First-principles data

compound	symmetry	system	method	result
In2Ga2P3Sb	No. 38	-	PBE0	volume 25 Å³/atom
YInOSe2	Aem2	on the lattice of LaInOSe2	HSE06	calculated smallest direct gap 1.805 eV